DFT results

At the r2SCAN+rVV10 and r2SCAN level, Ca3AsP (space group #14) shows a strongest IR peak position of 278 cm⁻¹, an infrared intensity IIR of the strongest IR-active phonon of 501 km/mol, a total IR intensity of 2330 km/mol and a maximum polar LO phonon wavenumber of 331 cm⁻¹.
At the r2SCAN+rVV10 and r2SCAN level, C3H5CdNO2S (space group #19) shows a largest longitudinal piezoelectric stress constant of 0.05 C/m², a maximum longitudinal piezoelectric coefficient d33* of 1.6 pC/N, a largest shear component of the piezoelectric strain tensor of 7.1 pC/N, an abs(dh) of 0.0 pC/N, a maximum longitudinal piezoelectric voltage coefficient of 23.7 mV m/N and a max. thickness-mode k² of 0.1 %.
At the HSE06 with spin–orbit coupling level, C12H2AgBr2N4 (space group #2) shows an undoped Seebeck coefficient at 300 K in the density-of-states scattering model of -112 μV K⁻¹, an undoped Seebeck coefficient at 600 K in the density-of-states scattering model of 12 μV K⁻¹ and an undoped Seebeck coefficient at 900 K in the density-of-states scattering model of 47 μV K⁻¹.
At the r2SCAN+U level, Mg2V3O8 (space group #12) shows a one-dimensional rms displacement of Mg atoms at 298 K of 0.083 Å, a one-dimensional rms displacement of V atoms at 298 K of 0.070 Å and a one-dimensional rms displacement of O atoms at 298 K of 0.078 Å.
According to r²SCAN, LaIrO5 (space group #2) (remark: has imaginary modes) has a wavenumber of the most imaginary phonon mode of -14 cm⁻¹.
At the HSE06 with spin–orbit coupling level, valence-band holes in AgInSeS (space group #9) shows a maximum power factor divided by relaxation time at 300 K with a Seebeck coefficient magnitude of at least 100 μV/K of 8.0 ×10¹⁰ W/(m K² s).
At the r2SCAN+U with spin–orbit coupling level, 2H-barium nickelate shows an equilibrium electron-hole pair density of the undoped crystal at 900 K of 1.1e+16 cm⁻³.
According to r²SCAN, MnAu2 (space group I4/mmm) has a Mn c-axis RMS displacement at 298 K of 0.095 Å, a r.m.s. amplitude of thermal vibration of Mn transverse to the c-axis at T = 298 K of 0.092 Å, an Au c-axis RMS displacement at 298 K of 0.086 Å and a r.m.s. amplitude of thermal vibration of Au transverse to the c-axis at T = 298 K of 0.103 Å.
At the r²SCAN level, gadolinium zirconate (space group #12) shows an average phonon frequency of the Gd atoms of 139 cm⁻¹, an average phonon frequency of the Zr atoms of 247 cm⁻¹ and an average phonon frequency of the O atoms of 397 cm⁻¹.
According to r²SCAN, Na2NiH6 (space group #225) has a maximum polar LO phonon wavenumber of 1858 cm⁻¹.
At the r²SCAN level, rock salt cerium mononitride (300 K) shows a force from third-order IFCs as % of that from second-order IFCs at classical thermal displacements of 13, a percentage share of four-phonon interactions in the scattering of heat-conducting phonons of 6 and a tunnelling contribution as a percentage of thermal conductivity of 1.
At the r²SCAN level, FeGeO (space group #38) (remark: has imaginary modes) shows a wavenumber of the most imaginary phonon mode of -69 cm⁻¹ and an ω_max of 504 cm⁻¹.